compound  symmetry  case  functional  remark  surface energy [J/m²]
(10-10)-oriented Ca₂Au₆Sb surface  P-3m1  22.0 Å thick film  r2SCAN+rVV10  doubtful: it includes the strain energy of another functional's geometry  1.1